formula & space group & functional & result \\
\hline
Sc3Zn7Ga2 & R-3m & DFT-r2SCAN & EFG V$_{zz}$ (Ga) -3.83 ×10²¹ V/m²; η$_Q$(Ga) 0.03; abs(C$_Q$) for Ga 15.8 MHz; highest Ga NQR frequency 7.91 MHz \\
MnVO$_4$ & Pc, No. 7 & r2SCAN+U & electron DOS effective mass 1.4 m₀; conduction-band effective DOS at 300 K 4.4e+19 per cm³; energy separation to the next conduction band of the same spin 0.46 eV; spin splitting between the conduction band edges 0.75 eV; effective hole mass 4.6 m₀; m$_{dh}$* 5.8 m₀ \\
LuMn$_2$O$_5$ & Pbam, No. 55 & r2SCAN+U & average Bader volume of Lu 11.6 Å³; average Bader volume of Mn 7.6 Å³; average Bader volume of O 11.7 Å³ \\
Ti$_2$GeSi & Amm2, No. 38 & DFT-r2SCAN & shortest Ge–Si distance 2.46 angstrom; shortest Ti–Si distance 2.53 angstrom; shortest Ti–Ge distance 2.57 angstrom \\
H3PO3 & Pna21 & r2SCAN+rVV10 & electron DOS effective mass 5.0 m₀; conduction-band effective DOS at 300 K 2.8e+20 per cm³; energy separation between the two lowest conduction bands 0.00 eV; effective hole mass 8.6 m₀; m$_{dh}$* 8.4 m₀; effective density of states at the valence band edge at 300 K 6.1e+20 per cm³ \\
Mg3NbRh4 & I4/mmm & DFT-r2SCAN & theoretical band-gap energy 0.0 eV \\
LiCr$_2$P$_3$O$_{10}$ & P2$_1$/m, No. 11 & r2SCAN+U & total magnetic moment per atom 0.0 μ_B/atom \\
RbNiThS$_3$ & Cmcm, No. 63 & r2SCAN+rVV10 shifted to the HSE06 gap & n$_∞$ 2.28; clamped-ion dielectric permittivity ε(∞) 5.18; n at 589 nm 2.42; birefringence Δn at long wavelengths 0.264; birefringence at a wavelength of 589 nm 0.316; direct optical absorption onset E$_{onset}$ at 1 μm⁻¹ 2.39 eV \\
LaTaO$_4$ (lanthanum orthotantalate) & P2/c, No. 13 & DFT-r2SCAN & stiffness coefficient c$_{11}$ 263 GPa; stiffness coefficient c$_{12}$ 99.0 GPa; stiffness coefficient c$_{13}$ 128 GPa; stiffness coefficient c$_{22}$ 178 GPa; stiffness coefficient c$_{23}$ 95.1 GPa; stiffness coefficient c$_{33}$ 272 GPa \\
A-site-ordered perovskite LaCu$_3$Ru$_4$O$_{12}$ & - & DFT-r2SCAN & La 5d PDOS at E$_F$ (states/eV/La atom) 0.068; La 4f PDOS at E$_F$ (states/eV/La atom) 0.028; Cu 3d PDOS at E$_F$ (states/eV/Cu atom) 0.090; Ru 4d PDOS at E$_F$ (states/eV/Ru atom) 1.18; O 2p PDOS at E$_F$ (states/eV/O atom) 0.16 \\
LaMgAuGa & F$\bar{4}$3m, No. 216 & DFT-r2SCAN & unscreened Drude plasma energy 5.34 eV; lowest volume plasmon energy E$_p$ 12.59 eV; plasmonic figure of merit −ε′/ε″ at 633 nm 0.79; solar absorptance α$_s$ (opaque) 35 %; visible light transmittance of a 10 nm film 31 %; avg. Im ε$_{inter}$ for λ from 800 to 2500 nm 34 \\
Ca$_2$La$_3$N$_4$ & C2/m, No. 12 & DFT-r2SCAN & stiffness coefficient c$_{11}$ 155 GPa; stiffness coefficient c$_{12}$ 48.6 GPa; stiffness coefficient c$_{13}$ 40.8 GPa; stiffness coefficient c$_{22}$ 172 GPa; stiffness coefficient c$_{23}$ 46.1 GPa; stiffness coefficient c$_{33}$ 142 GPa \\